- CaOBr [No. 12]: HSE06+D3 theoretical band gap 4.83 eV
- Al<sub>6</sub>PAs<sub>5</sub> [No. 21]: PBEsol+D3 theoretical band gap 1.26 eV
- TiPd<sub>2</sub> [No. 139], +1% uniaxial deformation along [100]: DFT-LDA (remark: without LO-TO splitting) highest zone-center phonon frequency 221 cm⁻¹
- Cu2Sb-type MnAlGe [P4/nmm], -1% uniaxial strain along [001]: WC density of states within about 0.2 eV of the Fermi level 0.494 states/eV per atom, spin polarisation near the Fermi level -12.61 %, largest spin moment on one atom 2.007 μB [lab value: unstrained MnAlGe (Cu2Sb type, P4/nmm): ordered moment 1.7 μB (for Mn, M(I) site)]
- Sr<sub>2</sub>Cu<sub>2</sub>InSi [No. 99]: HSEsol+SOC theoretical band gap 0.00 eV
- PbGe<sub>8</sub>C [No. 160]: r2SCAN meta-GGA (remark: doubtful: the cell may not be fully relaxed; without LO-TO splitting) highest zone-center phonon frequency 613 cm⁻¹
- Sn<sub>2</sub>Si<sub>7</sub>Ge [No. 8]: SCAN (remark: doubtful: it includes the strain energy of another functional's geometry) formation energy 0.11 eV per atom
- CaCu4Sb2 [R-3m]: SOGGA density of states within about 0.2 eV of the Fermi level 0.279 states/eV per atom